Simulation summary

Crystal & Symmetry & Case & Theory & Remark & Result \\
\hline
LaCuPdSb₂ & P4/nmm, no. 129 & neutral boron interstitial, 40-atom cell & optB88-vdW & - & density of states N(E) averaged over approximately EF ± 0.4 eV 0.336 states/eV per atom \\
MgBrAt & C2/m, no. 12 & - & HSE06+D3 & - & unit-cell edge length a 15.00 angstrom; lattice parameter b 4.087 angstrom; c 6.961 angstrom; density 5.277 g cm⁻³; mean nearest-neighbour (NN) spacing 2.772 angstrom; conventional unit cell angle β 112.1 ° \\
HfSn₂S₃Se₃ & - & 2D form & HISS & doubtful & conduction band minimum below the vacuum level 5.31 eV \\
NiAs-type ZrTe & - & - & PET-OMat-S (machine-learned potential) & - & compression modulus 97 GPa \\